First-principles data

ZrAuZn₂ in Fm-3m; HSE06 hybrid DFT; mean atomic volume: 16.6 Å^3/atom
Ru₆ZnGaSn₄ in P6/mmm; r2SCAN meta-GGA (remark: doubtful); G_VRH: 56.48 GPa; VRH Young's modulus: 149.8 GPa; second-order elastic constant C11: 213.0 GPa; second-order elastic constant C12: 124.4 GPa; second-order elastic constant C13: 88.34 GPa; second-order elastic constant C33: 268.7 GPa
ordered Ba₀.₅Ca₀.₅WS₄ in I-4; DSH; computed energy gap: 2.46 eV
In₄AlGaP₂As₄ in Cm; r2SCAN meta-GGA; ρ: 4.950 g/cm^3; ⟨dNN⟩: 2.511 Å; unit cell dimension a: 21.69 Å; b: 4.171 Å; unit-cell parameter c: 7.215 Å; conventional-cell β: 109.4 deg